Calculated properties

RbGeBiI6 [P312]
functional: PET-OMat-S+D3(BJ) (machine-learned potential)
incompressibility: 13 GPa

CaCoRh4P2 [Immm]
functional: PET-OMat-S (machine-learned potential)
incompressibility: 158 GPa

GaCo2Fe [P4/mmm, No. 123]
functional: GGA-PBEsol
incompressibility: 209 GPa

AlB3N3P [Amm2, No. 38]
functional: SevenNet-0 (machine-learned potential)
incompressibility: 127 GPa

CrZrHf2N4 [Pmmm, No. 47]
functional: r²SCAN
incompressibility: 259 GPa

IrBa6O [P-31m, No. 162]
functional: GGA-PBEsol
incompressibility: 13 GPa

KB2AsO6 [R-3, No. 148]
functional: HSE
incompressibility: 74 GPa

GaBa2O3Br [P4/nmm, No. 129]
functional: GGA-PBEsol
remark: doubtful: the cell is unstable against strain in DFT
incompressibility: 44 GPa